First-principles data

Formula & Space group & Functional & Result \\
\hline
monoclinic K3Na2AgF9 & C2/m & DFT-r2SCAN & sodium electric field gradient (Vzz) -0.18 ×10²¹ V/m²; η of the EFG at Na 0.16; abs(CQ) for Na 0.463 MHz; highest nuclear quadrupole resonance frequency of sodium 0.233 MHz; silver electric field gradient (Vzz) 13.9 ×10²¹ V/m²; η of the EFG at Ag 0.01 \\
monoclinic SrGa4O7 & C2/c & r²SCAN shifted to the HSE06 gap & refractive index at 589 nm for light polarized at 16° to a 1.73; index of refraction along b at a wavelength of 589 nm 1.74; index of refraction at 589 nm for light polarized 32° from the c-axis 1.75 \\
tetragonal Mn6Ga2C & P4/mmm & DFT-r2SCAN & density of states at the Fermi level 0.50 per eV per atom \\
Bi2B8O15 & P21 & r²SCAN shifted to the HSE06 gap + SOC & index of refraction along b at a wavelength of 589 nm 1.72; refractive index at 589 nm for light polarized at 27° to a 1.73; index of refraction at 589 nm for light polarized 12° from the c-axis 1.82 \\
monoclinic Sr3Zn2Ge2 & C2/m & DFT-r2SCAN & dip position in the reflection spectrum 420 nm; reflectivity at the dip wavelength 40 % \\
orthorhombic Rb4At3Br & Cmmm & r²SCAN+rVV10 & formation energy relative to the convex hull 14 meV per atom; D_calc 4.45 g/cm^3; DFT+SOC formation energy -1.533 eV per atom \\
tetragonal ZrOS & P4/nmm & DFT-r2SCAN & effective mass of holes in the a–b plane 0.47 m_0; mh* (∥ c) 1.1 m_0 \\
monoclinic Cs3Sc2NpSe6 & C2/m & r²SCAN+rVV10 shifted to the HSE06 gap & long-wavelength index of refraction 2.39; electronic contribution to the dielectric constant 5.73; index of refraction n for 589 nm light 2.74; birefringence in the long-wavelength limit 0.200; optical birefringence at 589 nm 0.528; photon energy hν at the 1 per micron onset of direct absorption 1.85 eV \\